Crystal, Symmetry, System, Method, Result
Th, Fm3̄m, (100) surface, DFT-r2SCAN, surface formation energy 1.18 J/m²
Ca1 F1 Na1 O10 Si4 Sr1, P1̄, -, DFT-r2SCAN, volume 13.1 Å³ per atom